DFT results

Calculations on the point defect P_Al in luzonite Ga0.75Al0.25As (space group P-43m) (ordered structure, atoms exchanged with the bulk elements) with r2SCAN with HSE06 band edges (remark: not checked against measurements) yield a formation energy with Fermi level in mid gap of 3.06 eV and a most stable charge with Fermi level in mid gap of 1 e.
Calculations on Ti(NMe2)4 adsorbed on hydroxylated β-Ga2O3(010), with 5.8 terminal OH and 5.8 bridging OH per nm² (adsorbed as the whole molecule, 0.73 per square nanometre) with r2SCAN+rVV10 (remark: partly dissociated, with a bond stretched by over 18%; at best metastable, as a reacted form is lower in r2SCAN+rVV10) yield a shortest bond from adsorbate Ti to surface O of 2.10 Å, a shortest bond from adsorbate N to surface Ga of 2.04 Å, a largest change in Ti-N bond length on adsorption of 0.415 Å, a largest change in C-N bond length on adsorption of 0.023 Å and a largest change in C-H bond length on adsorption of -0.011 Å.
With B2GP-PLYP-D3(BJ)//ωB97X-D3(BJ), we obtain for the gas-phase dissociative ionization e⁻ + Zr(OMe)4(NHMe2) → Zr(OMe)4 + HNMe2⁺ + 2 e⁻ (remark: not checked against measurements) a thermochemical threshold energy at 0 K of 8.92 eV.
With HSE06 on r2SCAN geometries, we obtain for an In atom (with a share of the trapped electrons; neighbours O at 2.08, 2.23, 2.41 and 2.51 Å; nearest metal Ga at 2.69 Å; 1.58 Å from the defect) at an O vacancy holding one H (charge -1; as H on metal; the missing O was bonded to 1 In and 2 Ga; nearest metals Ga at 1.5 Å, In at 1.6 Å, Ga at 2.3 Å, Ga at 3.3 Å and In at 3.4 Å) in amorphous ternary oxide containing indium and gallium in a mole ratio of 1 to 2 (remark: such values missed their lab check, which had only other elements; a learned potential made the glass; metals trap two of the electrons, and in HSE06 such forms are almost never as stable as charge +1; the sign means little, as η is near 1) a quadrupole coupling C_Q of ¹¹⁵In of 339 MHz and a field-gradient asymmetry η of 0.96.
With r2SCAN+rVV10 on rev-vdW-DF2 geometries, we obtain for an ordered monolayer of the amine C12H27N (R-NH2 → RNH2*, R = dodecyl) on Au(111) (clean surface) (packing density 5.49 molecules/nm², 2 per supercell) (remark: this kind of calculation missed its lab check; such changes were mostly too negative; without the herringbone reconstruction; not every molecule is bonded to the surface) a change in work function on coating of -2.11 eV.
Calculations on an O atom (bonded to 2 In, 1 Ga and 1 Zn at 1.89 to 2.31 Å) in In-Ga-Zn oxide (amorphous, 2:1:3 metal atomic ratio) (quenched, defect-free, sample ID 4) with HSE06 on r2SCAN geometries (remark: such values missed their lab check; a learned potential made the glass) yield a quadrupole coupling C_Q of ¹⁷O of 2.29 MHz.
With TASK on r2SCAN geometries, we obtain for AlP (F-43m) with 6.25% of the P atoms replaced by C (1.5×10²¹ cm⁻³) (periodic neutral impurities, r2SCAN lattice of the undoped host, spin-orbit coupling neglected) (remark: not checked against measurements) a dopant scattering potential for holes (rms matrix element times cell volume, between states 0.81 Å⁻¹ apart and 0.16 eV from the band edge) of 25 eV Å³.
With r²SCAN, we obtain for the point defect Re_Pb in antiferroelectric PbZrO3 (Wyckoff position 4h, coordinated by 8 O at 2.73 Å on average) (remark: the spin is unsure) a unpaired electrons (charge -2) of 1, a unpaired electrons (charge -3) of 0.0, a local moment on the Re atom (charge +4, in its PAW sphere) of 0.79 μB, a local moment on the Re atom (charge +3, in its PAW sphere) of 1.61 μB, a local moment on the Re atom (charge +2, in its PAW sphere) of 2.46 μB and a local moment on the Re atom (charge 0, in its PAW sphere) of 2.40 μB.
With transition-state theory on PBEsol, we obtain for an isolated Co adatom on Mo(110) whose top layer contains Cr at a fraction of 1/4 (remark: not checked against measurements; the program warned about an electronic state; functionals disagree on its spin; the added element's arrangement is assumed) a rate per path of hopping in the easiest direction (25 °C) of 0.056 s⁻¹, a rate per path of hopping in the easiest direction (100 °C) of 30 s⁻¹, a rate per path of hopping in the easiest direction (250 °C) of 40000 s⁻¹ and a rate per path of hopping in the easiest direction (400 °C) of 2.1e+06 s⁻¹.
Calculations on Cr on Ti's site in rutile TiO2 (space group P42/mnm) (charge -1, spin 3/2, about D2h symmetry, nucleus: O with 2 Ti at 1.91 Å and 1 Cr at 1.99 Å, 1.99 Å from the atom with the most spin, mean of 2 alike) with HSE yield a principal ¹⁷O hyperfine value (smallest in size) of 3.64 MHz, a principal ¹⁷O hyperfine value (middle in size) of 3.69 MHz, a principal ¹⁷O hyperfine value (largest in size) of 4.94 MHz and a core-polarization part of the isotropic ¹⁷O hyperfine coupling of -0.33 MHz.
Calculations on gaseous MnEt(CO)4 (name: tetracarbonyl(ethyl)manganese) with ωB97X-D3(BJ) yield a Hirshfeld charge on the Mn atom of -0.02 e, a Hirshfeld charge on the ethyl ligand of 0.00 e, a least positive Hirshfeld charge on one carbonyl ligand of -0.04 e and a most positive Hirshfeld charge on one carbonyl ligand of 0.04 e.
With r²SCAN, we obtain for a Ga atom (bonded to 4 O at 1.80 to 1.89 Å) in amorphous In-Ga-Zn oxide (In:Ga:Zn = 1:4:1) (defect-free, quenched sample 6) (remark: such values missed their lab check; a learned potential made the glass; the sign means little, as η is near 1) a quadrupole coupling C_Q of ⁷¹Ga of 11.1 MHz and a field-gradient asymmetry η of 1.
With transition-state theory on rev-vdW-DF2//r2SCAN+rVV10, we obtain for the etch step (*O)3Si(NH2) + HCl(g) → (*O)2SiCl(NH2) + *OH (HCl breaking the Si-O back bond) on α-cristobalite SiO2(101) at 4.9 NH2/nm² (computational cell spanning 1.63 nm² in the surface plane) (remark: r2SCAN+rVV10 missed its lab check on barriers; a higher saddle may lie on the way; a proton is already shared or passed in the adsorbed state; the surface is metastable, as it has a lower form) a log10 of the rate constant of crossing the barrier in s⁻¹ (from the adsorbed state, 25 °C) of -17.6, a log10 of the rate constant of crossing the barrier in s⁻¹ (from the adsorbed state, 250 °C) of -4.6 and a log10 of the rate constant of crossing the barrier in s⁻¹ (from the adsorbed state, 600 °C) of 2.3.
Calculations on interstitial H in cubic Sc2O3 (space group Ia-3) (net spin 1 μB at charge 0 and 0 μB at charge -1) with r²SCAN (remark: one charge is never the lowest (negative U); from an extrapolated curve; such barriers missed their lab check, and real ones can be far lower) yield a classical capture barrier from the configuration-coordinate curves (hole capture at charge -1) of 0.03 eV.
Calculations on the aqueous AlCl2(H2O)-OAl(OH)2(H2O) + HF2⁻ reaction (Al–O cleavage, Al2O3 cluster model) (1 M etchant, 3 more waters treated explicitly, bond from the metal to the incoming group forms first) with r2SCAN-D4/SMD//B3LYP-D4 (remark: this method missed its lab check; the change with temperature is unreliable; the metal has fewer neighbors than in many solids, so may react far more easily than its film; the metal may hold too few waters; ωB97M-V's barriers on metals are below measured ones; forms with a further bridge, which can be much lower, were left out) yield a log10 of the Eyring rate per bond in s⁻¹ (80 °C, 1 mol/L of etchant) of 8.3.
With HSE, we obtain for interstitial O atom in the vicinity of the a-HfO2/a-InGa3Zn2O8 interface (5.9 Å into the amorphous InGa3Zn2O8 from interface 1, bonded to 1 Ga + 1 O + 1 Zn at charge 0, bonded to 3 Ga at charge -2) (remark: one site in one model; the defect moves or rebonds away from this site; its depth differs with its charge; this method missed its lab check) an isotropic O-17 hyperfine coupling of the atom with the most spin (charge state -1) of -61.0 MHz.